According to r2SCAN meta-GGA, the recoil ejection of SiBr3 from the surface of p(2×2)-reconstructed Si(100) slab (initially adsorbate-free, tilted dimers) with Br added at a surface density of 10.2 nm⁻² (center-of-mass impulse on SiBr3 along the outward normal, with its Si atom 1.15 Å below the highest atom and 1 Si-Si bond to the substrate, cell area 1.18 nm², T = 0 K) (remark: Bader's method divides the host's own bonds unreliably) has a q_Bader of the kicked Si (before the kick) of 1.81 e and a mean Bader charge on the bonded Si neighbors before the kick of 0.18 e.